First-principles data

[r²SCAN] InGaZnO₄ (amorphous), O atom (bonded to 1 In, 1 Ga and 2 Zn; 3.47 Å from the defect) at interstitial H (charge +1; as a hydroxyl; nearest metals Zn at 2.3 Å, In at 2.5 Å, Zn at 2.6 Å, Ga at 2.6 Å and Zn at 2.8 Å) (remark: not checked against measurements; a learned potential made the glass; without the cell's charged background, about 0.2 eV higher per unit of positive charge; with the core hole its sign may differ): initial-state ΔBE(O 1s) vs. the O mean in the defect-free film = 0.30 eV, O 1s binding energy shift in the initial-state approximation, relative to the same atom without the defect = 0.55 eV